Simulation summary

Compound; System; Method; Result
an isolated pair of neutral He and Ca atoms; lowest electronic state found; scalar-relativistic r²SCAN; "highest occupied orbital eigenvalue εH at 2 Å -3.42 eV; highest occupied orbital eigenvalue εH at 2.2 Å -3.47 eV; highest occupied orbital eigenvalue εH at 2.4 Å -3.53 eV; highest occupied orbital eigenvalue εH at 2.6 Å -3.58 eV; highest occupied orbital eigenvalue εH at 2.8 Å -3.64 eV; highest occupied orbital eigenvalue εH at 3 Å -3.68 eV"
free, non-ionized iridium atom; lowest-energy spin-unrestricted solution found; scalar-relativistic r²SCAN; highest occupied orbital energy -5.71 eV
an isolated pair of neutral C and Sr atoms; lowest electronic state found; scalar-relativistic r²SCAN; "highest occupied orbital eigenvalue εH at 0.125 Å -4.11 eV; highest occupied orbital eigenvalue εH at 0.15 Å -4.09 eV; highest occupied orbital eigenvalue εH at 0.2 Å -4.07 eV; highest occupied orbital eigenvalue εH at 0.25 Å -4.00 eV; highest occupied orbital eigenvalue εH at 0.3 Å -3.79 eV; highest occupied orbital eigenvalue εH at 0.35 Å -3.84 eV"
isolated system of one neutral neon atom and one neutral iron atom; best candidate found for the electronic ground state; scalar-relativistic r²SCAN; "highest occupied orbital eigenvalue εH at 0.45 Å -5.64 eV; highest occupied orbital eigenvalue εH at 0.5 Å -5.47 eV; highest occupied orbital eigenvalue εH at 0.6 Å -5.15 eV; highest occupied orbital eigenvalue εH at 0.7 Å -4.80 eV; highest occupied orbital eigenvalue εH at 0.8 Å -4.58 eV; highest occupied orbital eigenvalue εH at 0.9 Å -4.50 eV"
isolated system of one neutral lanthanum atom and one neutral tantalum atom; best candidate found for the electronic ground state; scalar-relativistic r²SCAN; "highest occupied orbital eigenvalue εH at 0.4 Å -3.75 eV; highest occupied orbital eigenvalue εH at 0.45 Å -5.05 eV; highest occupied orbital eigenvalue εH at 0.5 Å -4.98 eV; highest occupied orbital eigenvalue εH at 0.6 Å -2.17 eV; highest occupied orbital eigenvalue εH at 0.7 Å -3.39 eV; highest occupied orbital eigenvalue εH at 0.8 Å -4.22 eV"
an isolated pair of neutral Ar and Ru atoms; lowest electronic state found; scalar-relativistic r²SCAN; "highest occupied orbital eigenvalue εH at 0.25 Å -5.63 eV; highest occupied orbital eigenvalue εH at 0.3 Å -4.89 eV; highest occupied orbital eigenvalue εH at 0.35 Å -5.68 eV; highest occupied orbital eigenvalue εH at 0.4 Å -5.41 eV; highest occupied orbital eigenvalue εH at 0.45 Å -6.03 eV; highest occupied orbital eigenvalue εH at 0.5 Å -6.08 eV"
isolated system of one neutral magnesium atom and one neutral potassium atom; best candidate found for the electronic ground state; scalar-relativistic r²SCAN; "highest occupied orbital eigenvalue εH at 2.6 Å -2.50 eV; highest occupied orbital eigenvalue εH at 2.8 Å -2.50 eV; highest occupied orbital eigenvalue εH at 3 Å -2.52 eV; highest occupied orbital eigenvalue εH at 3.25 Å -2.55 eV; highest occupied orbital eigenvalue εH at 3.5 Å -2.58 eV"
an isolated pair of neutral H and Ga atoms; lowest electronic state found; scalar-relativistic r²SCAN; "highest occupied orbital eigenvalue εH at 0.6 Å -4.10 eV; highest occupied orbital eigenvalue εH at 0.7 Å -4.09 eV; highest occupied orbital eigenvalue εH at 0.8 Å -4.22 eV; highest occupied orbital eigenvalue εH at 0.9 Å -4.37 eV; highest occupied orbital eigenvalue εH at 1 Å -4.52 eV; highest occupied orbital eigenvalue εH at 1.1 Å -4.67 eV"